Simulation summary

When tungsten oxytetrabromide (WOBr4) (#79) (gap: HSE06, wavelength: 589, thickness: 500) is calculated with an independent-particle absorption spectrum (r²SCAN+rVV10, shifted to HSE06's gap), the calculated height of the onset of absorption above the band gap is 0.00 eV, the spread of the onset of absorption between polarisations is 0.39 eV, the absorption coefficient at 589 nm is 17.25 per μm and the limiting solar efficiency of a film 500 nm thick is 26.8 %.
When PbTaBO5 (#11) is calculated with the learned potential PET-MAD, at its own relaxed structure and not DFT's, the volume in a learned potential, at its own relaxed structure is 14.03 Å³ per atom, the formation energy in a learned potential, at its own relaxed structures is -2.470 eV per atom and the energy above rivals in a learned potential, at its own relaxed structures is 96 meV per atom.
When witherite (BaCO3) (Pnma) is calculated with DD-r²SCANH with spin-orbit coupling, the calculated band gap is 8.55 eV.
We ran r2SCAN on SiBPO6 (#19) and found that its density is 2.63 g/cm³, its energy above competing phases is 31 meV/atom and its cohesive energy is 6.11 eV/atom.